Calculated properties

compound	symmetry	system	theory	remark	result
(0001) surface of β-Si3N4 bearing 6.0 NH2 and 6.0 NH per square nanometer	-	band of the Si-N stretch of NH2 bonded to Hf and Si (4 modes per cell) at the reacting site after the step N-H* + Hf(OMe)4 → N-Hf(OMe)3* + MeOH, simulation cell of 1.5 nm²	rev-vdW-DF2	the product may have lower forms	average bond length for the stretching mode 1.761 Å
7.5 F/nm² adsorbed on the initially bare 4H-SiC (11-20) surface	-	removal of one surface atom as SiF4(g), cell area 1.07 nm²	rev-vdW-DF2//r2SCAN+rVV10	not checked against measurements; an upper bound	E_rem, lowest value among the sites found, any ligands sourced from the surface 2.51 eV
the aqueous half-reaction [NiCl4(H2O)2]⁻ + e⁻ ⇌ [NiCl4(H2O)2]²⁻	-	-	ωB97M-V/C-PCM//B3LYP-D4 with no outer waters and a literature proton hydration energy	the same calculation in ωB97M-V/SMD missed its lab check; a species may have a lower form	standard half-cell reduction potential versus SHE 2.24 V
PtAl2 intermetallic	No. 225	fluorite structure, hydrostatically stretched to 2 GPa tension then sheared on (001) along [110], all other stresses relaxed, zero strain and stress at the stretched state	DFT-r2SCAN	-	minimum acoustic wave modulus ρv_min² (10.5% shear strain) 6.6 GPa
HF2⁻ attack on a Si(OH)3-Ge(SiH3)3 cluster representing SiGe with Si–Ge bond rupture in aqueous medium	-	associative pathway, 3 additional explicit waters, etchant concentration 1 mol/L	ωB97M-V/SMD//B3LYP-D4	this method missed its lab check	ΔE_elec of the product complex vs. separated reactants -155.7 kJ/mol
amorphous gallium-zinc oxide (1:1 Ga:Zn)	-	Zn atom (bonded to 3 O; 3.72 Å from the defect) at an O vacancy (charge +2; the missing O was bonded to 1 Ga and 2 Zn; nearest metals Ga at 2.3 Å, Zn at 2.4 Å, Zn at 2.9 Å, Ga at 2.9 Å and Ga at 3.1 Å)	LAK on r2SCAN geometries	such values missed their lab check; a learned potential made the glass	⁶⁷Zn quadrupole coupling constant (C_Q) 48.5 MHz
Zn diffusion along the coincidence interface of Cu(111) with N-terminated WC-type TaN(0001)	-	matched at 4:3 surface cells, rotated by 30°, TaN strained by -0.6% and -0.6%	DFT-PBEsol	the same calculation in r2SCAN missed its lab check; an idealized interface	E(substitutional Zn) − E(most stable Zn state there) 0.00 eV; substitutional zinc–copper vacancy pair energy relative to the most stable zinc state there 0.38 eV
amorphous Ga-Zn oxide (Ga:Zn = 1:5)	-	O atom (bonded to 4 Zn at 1.88 to 2.05 Å), defect-free, quenched sample 5	DFT-r2SCAN	such values missed their lab check; a learned potential made the glass	¹⁷O C_Q 2.73 MHz; asymmetry η_Q of the quadrupole coupling tensor 0.34
bare (110) face of RuAl	-	C atom (bonded to H, 2 C and Co, and to Ru of the surface) of intact adsorbed CoCp2, adsorption density 1.00 nm⁻²	r2SCAN ΔSCF on r2SCAN+rVV10 geometries	not checked against measurements; partly dissociated, with a bond stretched by over 18%; may be in another magnetic state; at best metastable, as a reacted form is lower	E_B(C 1s) + Φ(adsorbate-free surface) − E_B(C 1s of C bonded to 4 H in gas-phase CH4) -1.95 eV; initial-state C 1s binding energy shift (vs. C bound to 4 H in gaseous CH4, work function of the adsorbate-free surface added) 2.18 eV; final-state (FS) term of the C 1s CLS (ref. C bound to 4 H in CH4 gas, adsorbate-free surface WF added) -4.13 eV
clean m-ZrO2(-111)	-	Si atom (in SiH3; bonded to 3 H, and to O of the surface) of reacted SiH3Cl (split into SiH3 (on O) and Cl (on Zr)), adsorption density 0.75 nm⁻²	PBEsol ΔSCF on r2SCAN+rVV10 geometries	its lab check passed, but had no case like this; other products may be lower	binding energy E_b of the silicon 2p3/2 level with respect to the vacuum level of the surface without adsorbates (calibrated to one measured line) 106.27 eV
a-In–Ga–Zn–O with cation ratio In:Ga:Zn = 1:4:1	-	nearest metal to an H on metal at interstitial H (charge -1)	HSE06 ΔSCF on r2SCAN geometries	not checked against measurements; a learned potential made the glass; some sites include a lasting rearrangement of the glass; most sites probably have a lower form	Ga 2p ΔBE spread (1σ over the 21 selected sites that are Ga) 0.27 eV; In 3d ΔBE spread (1σ over the 6 selected sites that are In) 0.30 eV; Zn 2p ΔBE spread (1σ over the 5 selected sites that are Zn) 0.32 eV
amorphous gallium-zinc oxide (1:2 Ga:Zn)	-	Zn atom (bonded to 5 O; 2.71 Å from the defect) at interstitial H (charge +1; as a hydroxyl; nearest metals Zn at 2.3 Å, Zn at 2.4 Å, Ga at 2.6 Å, Zn at 2.7 Å and Zn at 3.1 Å)	HSE06 on r2SCAN geometries	such values missed their lab check; a learned potential made the glass; includes a lasting rearrangement of the glass; the sign means little, as η is near 1	⁶⁷Zn quadrupole coupling constant (C_Q) 8.1 MHz
molybdenum nitride (MoN)	No. 62	Bi_N center, element-rich limits at μ_i = μ_i(pure element) or where a vacancy formation energy reaches zero, other compounds neglected	DFT-r2SCAN	not checked against measurements; the perfect host can distort, which makes this less sure	dissolution energy of Bi from bulk Bi (Mo-rich) 10.26 eV; dissolution energy of Bi from bulk Bi (N-rich) 11.29 eV
gaseous HfCp(OH)	-	name: (cyclopentadienyl)(hydroxo)hafnium	binary-encounter-Bethe (BEB) theory on G0W0 levels//ωB97X-D3(BJ)	not checked against measurements; spin-contaminated	total EI cross section (8 eV) 1.12 Å²; total EI cross section (10 eV) 2.38 Å²; total EI cross section (12 eV) 3.84 Å²; total EI cross section (15 eV) 6.33 Å²; total EI cross section (20 eV) 10.4 Å²; total EI cross section (30 eV) 15.8 Å²
a-In–Ga–Zn–O with cation ratio In:Ga:Zn = 5:1:6	-	O atom (of a hydroxyl; neighbours Zn at 1.96 Å (which has 4 O), Zn at 1.99 Å (4 O), In at 2.18 Å (4 O); H at 1.008 Å; 1.01 Å from the defect) at interstitial H (charge +1; as a hydroxyl; nearest metals Zn at 2.4 Å, Zn at 2.4 Å, In at 2.6 Å, Ga at 2.7 Å and In at 2.9 Å)	LAK with a full core hole on r2SCAN geometries	such values missed their lab check; a learned potential made the glass	O K-edge XAS onset shift vs. the same atom in the defect-free structure 2.28 eV; O K-edge absorption centroid shift relative to the same atom without the defect 1.10 eV
cubic Y2O3	-	Al_Y-Zr_Y, net charge 0, electron spin 1/2, host Y sites with 6 bonds to O averaging 2.28 Å and 6 averaging 2.28 Å, symmetry close to C1	r2SCAN on HSE06 geometries	-	total net spin on aluminum atoms 0.01 electrons; total net spin on oxygen atoms 0.38 electrons; total net spin on yttrium atoms 0.61 electrons; total net spin on zirconium atoms 0.00 electrons